DFT results

ordered Mg0.5Hg0.5S, (010)-cut slab, about 9 Å thick (on the ordered crystal's own axes), with Zn for the outermost Hg / HISS+SOC / IP: 7.07 eV